First-principles data

## ordered Ta2CSi0.5Ge0.5 in P-6m2
DFT (r2SCAN) results
D(E) averaged from about 0.4 eV below to about 0.4 eV above E_F: 0.319 states/eV per atom

## TiNi2Cu in P4/mmm
r2SCAN-L results
D(E) averaged from about 0.4 eV below to about 0.4 eV above E_F: 0.513 states/eV per atom

## Hf3Pt2NiAl3 in P31m, neutral Pt-on-Hf antisite defect (Pt_Hf), periodic cell with 27 atoms
hybrid DFT (HSE06) results
D(E) averaged from about 0.4 eV below to about 0.4 eV above E_F: 0.347 states/eV per atom

## La2Rh3AuGa4 in P-4m2
SG4 results
D(E) averaged from about 0.4 eV below to about 0.4 eV above E_F: 0.748 states/eV per atom

## Ti2AlN MAX phase, Pb on the Ti site (Pb_Ti), 25% Pb doping
WC results
remark: doubtful: the average over energy may be far from the value at the Fermi level itself, and can even change the other way
D(E) averaged from about 0.4 eV below to about 0.4 eV above E_F: 0.464 states/eV per atom

## ordered Ag3Ga0.5Al0.5 in P4/mmm
r2SCAN+D3(BJ) results
D(E) averaged from about 0.4 eV below to about 0.4 eV above E_F: 0.274 states/eV per atom

## Fr2MoCl6 in Fm-3m, neutral vacancy on the Mo sublattice (V_Mo), periodic cell with 36 atoms
DFT (PBEsol) results
D(E) averaged from about 0.4 eV below to about 0.4 eV above E_F: 0.759 states/eV per atom
near-E_F spin polarization: 36.45 %
M_tot per cell: 2.015 μ_B
maximum local spin moment: 0.561 μ_B

## RuIr6Ga in P4/mmm, neutral vacancy on the Ru sublattice (V_Ru), periodic cell with 32 atoms
hybrid DFT (HSE06) results
D(E) averaged from about 0.4 eV below to about 0.4 eV above E_F: 0.641 states/eV per atom

## Ti4SnC2P in P-6m2
HISS results
D(E) averaged from about 0.4 eV below to about 0.4 eV above E_F: 0.253 states/eV per atom

## WPtAl in I-4m2
r2SCAN+rVV10 results
D(E) averaged from about 0.4 eV below to about 0.4 eV above E_F: 0.443 states/eV per atom

## Pt3In7 in Im-3m, Ti substituting for In (4-fold site), 1 in 28
HSE12s results
D(E) averaged from about 0.4 eV below to about 0.4 eV above E_F: 0.268 states/eV per atom

## ScNiAl4 in P21/m
DFT-LDA results
D(E) averaged from about 0.4 eV below to about 0.4 eV above E_F: 0.336 states/eV per atom

## La2Pt2Ge3 in P21/m, As on the Ge site (As_Ge) (3-fold site), site fraction 1/12
DFT (r2SCAN) results
D(E) averaged from about 0.4 eV below to about 0.4 eV above E_F: 0.387 states/eV per atom

## La2RuPt3P4 in P-4m2, Sc on the La site (Sc_La), site fraction 1/8
DFT (PBEsol) results
D(E) averaged from about 0.4 eV below to about 0.4 eV above E_F: 0.449 states/eV per atom

## Sc4ZrNi2Bi in Fmmm, Ag on the Bi site (Ag_Bi), site fraction 1/4
DFT (PBEsol) results
D(E) averaged from about 0.4 eV below to about 0.4 eV above E_F: 1.123 states/eV per atom

## AuCu5 in P-62m
DFT (PBEsol) results
D(E) averaged from about 0.4 eV below to about 0.4 eV above E_F: 0.310 states/eV per atom